Calculated properties

| Crystal | System | Method | Remark | Migration activation energy Ea,m parallel to [010] [eV] | Migration activation energy Ea,m parallel to [001] [eV] | Excess migration barrier over bulk for the easiest direction [eV] |
|---|---|---|---|---|---|---|
| diffusion of the pair of substitutional Al and a vacancy on Hf sites along the (100) twin boundary in monoclinic HfO2 | charge state q = -5 | r²SCAN | this method missed its lab check; no finite-size charge correction | 3.43 | 3.05 | -0.11 |